Simulation summary

| formula | space group | method | result |
|---|---|---|---|
| PtTe2Cl6 | P-1 | HSE | computed band gap 2.45 eV |
| hexagonal LaHgCd | No. 191 | r²SCAN | theoretical density 9.35 g/cc; energy relative to competing phases 5 meV per atom; atomisation energy per atom 2.32 eV/atom; N(E_F) 0.73 per eV per atom |
| rhombohedral InSnBr3 | No. 161 | r²SCAN | r2SCAN-calculated ε_inf 5.24 |
| tetragonal LaIrAl4Si2 | No. 123 | GGA-PBE | formation enthalpy -0.65 eV/atom |